Calculated properties

Cd4SeTe3 [R3m, rhombohedral], +1% biaxial strain in the (10-10) plane / PET-OMat-S (machine-learned potential) / strain energy Es: 1.224 meV per atom / half-trace of the in-plane stress tensor (compression negative): 0.571 GPa
rock-salt NaBr [Fm-3m, cubic], +1.2% biaxial strain in the (001) plane / DFT-PBE / strain energy Es: 0.618 meV per atom / half-trace of the in-plane stress tensor (compression negative): 0.499 GPa